Calculated properties

formula, space group, system, method, remark, γ_surf [J/m²]
Ba3Sr2In4(10-11) slab, P-3m1, 18.4 Å film, GGA-PBEsol, -, 0.62
MgRuCoSi(110) slab, F-43m, 8.2 Å film, GGA-PBEsol, -, 1.92
UTcC2, Pnma, "(001) surface, 11.0 Å film", r²SCAN, -, 2.71
Sc3Zn2In(101) slab, P4/mmm, 9.5 Å film, LDA, doubtful: it includes the strain energy of another functional's geometry, 1.69
RuWO5, Pmma, "(100) surface, 7.7 Å film", CHGNet 0.3.0 (machine-learned potential), -, 0.42
cadmium(II) sulfide (CdS), R3m, "(11-20) face, 6.2 Å film", HSEsol, doubtful: it includes the strain energy of another functional's geometry, 0.47
tellurium (Te), Pm-3m, "(110) face, 8.9 Å film", MS2, doubtful: it includes the strain energy of another functional's geometry, 0.36
La2BiTe, I41/amd, "(001) surface, 9.7 Å film", LDA, doubtful: it includes the strain energy of another functional's geometry, 0.58
Y4PtZn2Al(11-20) slab, R-3m, 5.0 Å film, PET-MAD-S 1.6 (machine-learned potential), -, 1.05
Fe5Ge(11-20) slab, P-3m1, 6.0 Å film, SevenNet-0 (machine-learned potential), -, 1.69
Sn2Te5, C2/m, "(100) surface, 11.7 Å film", TM, doubtful: it includes the strain energy of another functional's geometry, 0.14
Cs2In2As2O(010) slab, C2/m, 10.8 Å film, r²SCAN, -, 0.48
CePtSi(100) slab, I41md, 6.1 Å film, HSE06, doubtful: it includes the strain energy of another functional's geometry, 1.60
Ni8Cu3(100) slab, C2/m, 7.5 Å film, EAM (force field), -, 3.24
Hf2NiGeSi(010) slab, C2/m, 5.8 Å film, GGA-PBEsol, -, 2.47
Fe4Co3(0001) slab, R-3m, 5.7 Å film, r2SCAN+rVV10, -, 2.90
Ti4Co5Ag(110) slab, P4/mmm, 8.4 Å film, r2SCAN+rVV10, doubtful: it includes the strain energy of another functional's geometry, 2.24
Zr6SnBi2, P-62m, "(10-10) surface, 13.3 Å film", HSE06, doubtful: it includes the strain energy of another functional's geometry, 1.44
InGa2P3(100) slab, C2/m, 6.0 Å film, r²SCAN, -, 0.81
LaTlSSe(11-20) slab, R3m, 10.7 Å film, rMS-RPBEl, doubtful: it includes the strain energy of another functional's geometry, 0.47
PtGaGe(110) slab, F-43m, 4.2 Å film, LDA, doubtful: it includes the strain energy of another functional's geometry, 1.24
SrAu3, R-3m, "(10-10) surface, 12.1 Å film", PET-OMAD-S (machine-learned potential), -, 0.83
SrRh2SiGe(110) slab, P4/nmm, 6.3 Å film, HSE06, doubtful: it includes the strain energy of another functional's geometry, 1.15
Ta5W4, I4/mmm, "(110) surface, 6.8 Å film", PET-OMAD-S (machine-learned potential), -, 2.93
Ba3Pt7Ga2(100) slab, C2/m, 13.8 Å film, SOGGA, doubtful: it includes the strain energy of another functional's geometry, 1.24
MgIrGe(10-10) slab, P-62m, 11.4 Å film, r²SCAN, -, 1.72
ordered Si0.5Ge0.5O2(010) slab, Cmmm, 6.1 Å film, PBEsol+D3(BJ), doubtful: it includes the strain energy of another functional's geometry, 1.34
LaTaN2O(010) slab, P21/m, 7.8 Å film, MACE-MPA-0 (machine-learned potential), -, 1.02
La2PtAs, Cmcm, "(010) surface, 11.8 Å film", WC, doubtful: it includes the strain energy of another functional's geometry, 0.68
RhAuIn4(101) slab, P4/mmm, 3.7 Å film, BLYP, doubtful: it includes the strain energy of another functional's geometry, 0.38
Sr2Au3Al6(10-10) slab, P-62m, 6.9 Å film, PET-OMAD-S (machine-learned potential), -, 0.96
stannic oxide (SnO2), Pnma, "(001) face, 5.6 Å film", GGA-PBEsol, -, 0.78